Calculated properties

formula	symmetry	method	result
monoclinic C5H6AgNO3	P2_1	r2SCAN+rVV10	shortest N–H distance 1.02 Å; shortest C–H distance 1.09 Å; shortest C–O distance 1.24 Å; shortest Ag–O distance 2.18 Å
rhombohedral PdN2O2	R-3m	r2SCAN+rVV10 shifted to the HSE06 gap	E_onset (direct absorption, α = 1/μm) 3.50 eV; calculated absorption onset relative to the band gap 0.49 eV; E_onset (direct absorption, α = 10/μm) 3.55 eV; α_direct at λ = 589 nm 0.00 per μm; maximum theoretical PV efficiency for a 0.5-micrometer-thick absorber (direct absorption only) 1.1 %
orthorhombic In2HfSc	Cmmm	r²SCAN	per-atom electron population of the occupied Sc(3d) states 1.9; normalized first moment of the occupied Sc 3d projected density of states about EF -1.54 eV; per-atom electron population of the occupied Hf(5d) states 3.1; normalized first moment of the occupied Hf 5d projected density of states about EF -1.82 eV; per-atom electron population of the occupied In(5s) states 1.1; normalized first moment of the occupied In 5s projected density of states about EF -6.21 eV
monoclinic In2MgF4	C2/c	r2SCAN shifted to the HSE06 gap	static refractive index n(0) 2.15; high-frequency dielectric constant ε∞ 4.60; n(589 nm) 2.43; long-wavelength birefringence 0.355; birefringence Δn at 589 nm 0.689; E_onset (direct absorption, α = 1/μm) 2.30 eV
triclinic AgSrF6	P-1	r²SCAN	net magnetization 0.00 μB per atom
tetragonal ordered Hf0.5Zr2Ti0.5Si2	P4/m	r²SCAN	per-atom electron population of the occupied Si(3p) states 3.0; normalized first moment of the occupied Si 3p projected density of states about EF -3.07 eV
orthorhombic Zn6Ag6Ba	Immm	r²SCAN	DOS at the Fermi level 0.34 per eV per atom
orthorhombic SnZnSbP	I2_12_12_1	HSE	calculated direct band gap 0.52 eV; calculated fundamental gap including spin–orbit effects 0.39 eV; calculated SOC-corrected minimum direct gap 0.39 eV
RbAg2CeCl8	P-1	HSE	calculated direct band gap 0.43 eV
orthorhombic InCaSrN	Cmcm	r²SCAN	unscreened Drude plasma frequency ħω_p 2.54 eV; minimum Drude plasma frequency over polarization directions 0.60 eV; position of the lowest plasmon resonance 5.71 eV; absorptance averaged over the solar spectrum in the opaque limit 56 %; visible light transmittance of a 10 nm film 38 %; width of the photon-energy range with hyperbolic dispersion 1.01 eV
tetragonal AcBa2TlF8	I-4m2	r²SCAN	r2SCAN band gap before spin-orbit correction 5.45 eV
NbSe2Br2	C2/m	r2SCAN+rVV10	magnitude of e²qQ/h at the Br site 194 MHz; highest pure quadrupole resonance frequency of bromine 108 MHz
rhombohedral Y3CeTl4Se8	R-3m	r2SCAN+rVV10	magnitude of ms(Ce) with SOC 1.00 μB; total spin magnetic moment with spin-orbit coupling 0.99 μB per formula unit
tetragonal Rh5TiP	P4/mmm	r²SCAN	perceptual lightness L* 79; color coordinate a* 1; colour coordinate b* -7; CIELAB chroma C* 7
Cu2ZnSiSe4	I-42m	r²SCAN	second-order elastic constant C11 98.8 GPa; second-order elastic constant C12 58.7 GPa; second-order elastic constant C13 58.6 GPa; second-order elastic constant C33 97.5 GPa; second-order elastic constant C44 43.0 GPa; second-order elastic constant C66 42.4 GPa
triclinic V2Bi3TlO10	P1	r²SCAN	⟨V_Bader⟩(Tl) 27.0 Å^3; ⟨V_Bader⟩(Bi) 19.3 Å^3; ⟨V_Bader⟩(V) 7.7 Å^3; ⟨V_Bader⟩(O) 15.9 Å^3
tetragonal ZnLiCsS2	I-4m2	r²SCAN	sulfur electric field gradient (Vzz) 7.57 ×10²¹ V/m²; η of the EFG at S 0.82; magnitude of e²qQ/h at the S site 12.7 MHz; highest pure quadrupole resonance frequency of sulfur 7.03 MHz
monoclinic Zr2ScTe4	C2/m	r2SCAN+rVV10	reflectivity at 450 nm 33 %; reflectivity at 550 nm 34 %; reflectivity at 633 nm 31 %; reflectivity at 650 nm 30 %
Ba4YRe2O12	R-3m	r²SCAN	partial DOS of Ba 5d states at EF per eV and Ba atom 0.088; partial DOS of Y 4d states at EF per eV and Y atom 0.14; partial DOS of Re 5d states at EF per eV and Re atom 1.43; partial DOS of O 2p states at EF per eV and O atom 0.14
trigonal HfSc2Ba3O9	P-3m1	r²SCAN	formation energy per atom -3.25 eV per atom
tetragonal ordered SrAu2Ga1.5Al0.5	P-4m2	r²SCAN	average volume per atom 21.3 A^3/atom
monoclinic Bi2O2F6	P2_1/c	r²SCAN	⟨V_Bader⟩(Bi) 17.4 Å^3; ⟨V_Bader⟩(O) 14.0 Å^3; ⟨V_Bader⟩(F) 14.7 Å^3
monoclinic PuNaRb2Br6	P2_1/c	r2SCAN+U	site-projected magnetic moment of Pu 4.81 μB
C6H3FeN2O5	C2/c	r2SCAN+rVV10	calculated energy band gap 0.46 eV
monoclinic Cr2AlNaO8	C2/m	r²SCAN	formation energy per atom -2.19 eV per atom
hexagonal BiSc	P6_3/mmc	r2SCAN+rVV10	second-order elastic constant C11 99.8 GPa; second-order elastic constant C12 42.6 GPa; second-order elastic constant C13 46.1 GPa; second-order elastic constant C33 122 GPa; second-order elastic constant C44 58.4 GPa
CuPt4S8	R-3m	r²SCAN	per-atom electron population of the occupied Cu(3d) states 9.7; normalized first moment of the occupied Cu 3d projected density of states about EF -2.43 eV; per-atom electron population of the occupied Pt(5d) states 8.3; normalized first moment of the occupied Pt 5d projected density of states about EF -4.81 eV; per-atom electron population of the occupied S(3p) states 4.4; normalized first moment of the occupied S 3p projected density of states about EF -4.57 eV
orthorhombic Zn5Ir2Ca	Immm	r²SCAN	reflectivity at 450 nm 55 %; reflectivity at 550 nm 59 %; reflectivity at 633 nm 57 %; reflectivity at 650 nm 57 %
orthorhombic MnBa2P2	Ibam	r2SCAN with spin–orbit coupling	magnetocrystalline anisotropy K 0.019 MJ/m³; MCA energy 0.016 meV per magnetic atom
orthorhombic AlRaH5	Pna2_1	r²SCAN	⟨q_Bader⟩(Ra) 1.55 e; ⟨q_Bader⟩(Al) 2.34 e; ⟨q_Bader⟩(H) -0.78 e
cubic AuNi4Yb	F-43m	r²SCAN	per-atom electron population of the occupied Yb(5d) states 2.7; normalized first moment of the occupied Yb 5d projected density of states about EF -3.18 eV; per-atom electron population of the occupied Yb(4f) states 13.4; normalized first moment of the occupied Yb 4f projected density of states about EF -1.17 eV; per-atom electron population of the occupied Ni(3d) states 8.8; normalized first moment of the occupied Ni 3d projected density of states about EF -1.67 eV
Sc6Ge2AsSe3	C2/m	r²SCAN	partial DOS of Sc 3d states at EF per eV and Sc atom 0.32; partial DOS of Ge 4s states at EF per eV and Ge atom 0.001; partial DOS of Ge 4p states at EF per eV and Ge atom 0.079; partial DOS of As 4s states at EF per eV and As atom 0.001; partial DOS of As 4p states at EF per eV and As atom 0.042; partial DOS of Se 4p states at EF per eV and Se atom 0.039